HSE06 ΔSCF on r2SCAN geometries run on zinc blende gallium monoarsenide (space group F-43m), boron dopant on a gallium site paired with a tin dopant on a gallium site (B_Ga–Sn_Ga), charge +1, atom: As with 1 B at 2.17 Å, 2 Ga at 2.51 Å and 1 Sn at 2.63 Å, 2.2 Å from the defect (remark: such values missed their lab check; one k-point can split like atoms by about 0.3 eV) finished: ΔEB(As 3d) relative to the perfect crystal = 0.70 eV